First-principles data

Task: estimate the a collision-limit estimate on r2SCAN-D4//PBE0-D3(BJ) result for the gas-phase reaction NbF5(PH3) → NbF5 + PH3 (remark: not checked against measurements).
Answer: log10 k$_{∞}$ (s⁻¹), upper bound, 200 °C 12.1 and log10 k$_{∞}$ (s⁻¹), upper bound, 300 °C 13.0